Formula	Space group	Method	Direction-averaged linear CTE at 300 K from PBEsol [×10⁻⁶ K⁻¹]	Average linear thermal expansion coefficient from 300 to 1000 K calculated with PBEsol [×10⁻⁶ K⁻¹]	Average Grüneisen parameter at 300 K (PBEsol)
Ag2ZnCl4	Fd-3m	PBEsol, quasi-harmonic to first order	13.6	14.3	1.12